We ran PBE+U on Gd3GaP3 (space group Pnma) and found that its V/N is 23.0 Å3/atom.
We ran DFT (PBEsol) on YGaO3 (space group No. 155) (R32 ordered phase, 57% dissimilar pairs) and found that its V/N is 12.0 Å3/atom.